{"compound": "substitutional Ru on one Al site 5.4 Å below the Al-terminated Al₃Ti(110) surface", "method": "RPBE on rescaled rev-vdW-DF2 geometries", "remark": "the same calculation in rev-vdW-DF2 missed its lab check on pure metals", "substitutional formation energy E_form (Ru supplied by solid ruthenium, Al removed to solid aluminum) [eV]": 0.27}
{"compound": "Pt in place of one Cu atom 1.8 Å below the Cu(100) surface", "method": "r2SCAN+rVV10 on rescaled rev-vdW-DF2 geometries", "remark": "the same calculation in rev-vdW-DF2 missed its lab check on pure metals", "substitutional formation energy E_form (Pt supplied by solid platinum, Cu removed to solid copper) [eV]": -0.55, "segregation energy ΔE_seg referenced to a like site 5.4 Å beneath the surface (negative values favour this site) [eV]": 0.07}
{"compound": "Ta substituting for one Al atom in the outermost atomic layer of Al-terminated θ-CuAl₂(001)", "method": "RPBE on rescaled rev-vdW-DF2 geometries", "remark": "the same calculation in rev-vdW-DF2 missed its lab check on pure metals", "substitutional formation energy E_form (Ta supplied by solid tantalum, Al removed to solid aluminum) [eV]": 1.13, "segregation energy ΔE_seg referenced to a like site 4.7 Å beneath the surface (negative values favour this site) [eV]": 0.68}
{"compound": "Cl substituting for one Si atom at a depth of 1.9 Å in Co/Si-terminated CoSi₂(110)", "method": "r2SCAN+rVV10 on rescaled rev-vdW-DF2 geometries", "remark": "the same calculation in rev-vdW-DF2 missed its lab check on pure metals", "energy to replace one silicon atom with chlorine, referred to gaseous HCl less half a molecule of H₂ and to solid silicon [eV]": 3.74, "segregation energy ΔE_seg referenced to a like site 3.8 Å beneath the surface (negative values favour this site) [eV]": 0.21}
{"compound": "In_Ru in RuAl(100) (Al-terminated, site depth 1.3 Å)", "method": "r2SCAN+rVV10 on rescaled rev-vdW-DF2 geometries", "remark": "the same calculation in rev-vdW-DF2 missed its lab check on pure metals", "energy change on replacing one ruthenium atom with indium drawn from gaseous InH₃ less 3/2 H₂, the removed atom going to solid ruthenium [eV]": 0.24, "segregation energy ΔE_seg referenced to a like site 4.3 Å beneath the surface (negative values favour this site) [eV]": 1.37}
{"compound": "substitutional Mn atom in the topmost atomic layer of the stepped Ir(211) surface", "method": "RPBE on rescaled rev-vdW-DF2 geometries", "remark": "the same calculation in rev-vdW-DF2 missed its lab check on pure metals", "energy change on replacing one Ir with Mn (free-atom Mn and solid Ir references) [eV]": -4.21, "segregation energy ΔE_seg referenced to a like site 4.6 Å beneath the surface (negative values favour this site) [eV]": -0.35}
{"compound": "substitutional O at the Mo site 4.6 Å below the Si-terminated (101̄1) surface of hexagonal MoSi₂", "system": "off-site relaxation of O", "method": "RPBE on rescaled rev-vdW-DF2 geometries", "remark": "the same calculation in rev-vdW-DF2 missed its lab check on pure metals", "substitutional formation energy E_f (μ_O from gaseous H₂O minus H₂, μ_Mo from bulk solid Mo) [eV]": 3.58}
{"compound": "In_Si defect in the terminating Si plane of the C54 TiSi₂(111) surface", "system": "a < b < c setting", "method": "RPBE on rescaled rev-vdW-DF2 geometries", "remark": "the same calculation in rev-vdW-DF2 missed its lab check on pure metals; the clean surface is partly reconstructed", "energy change on replacing one silicon atom with indium drawn from gaseous InH₃ less 3/2 H₂, the removed atom going to solid silicon [eV]": -1.66, "segregation energy ΔE_seg referenced to a like site 4.4 Å beneath the surface (negative values favour this site) [eV]": -1.70}